Computed values

- rhombohedral Cd3ZnSTe3 (R3m, rhombohedral), (11-20) in-plane biaxial strain of +3%, no out-of-plane cell relaxation: PET-OMat-S+D3(BJ) (machine-learned potential) frequency of the lowest Γ-point optical mode (negative values denote imaginary frequencies) 24.17 cm^-1
- monoclinic Ga3AlP3N (Pm, monoclinic): LDA calculated band gap 0.0 eV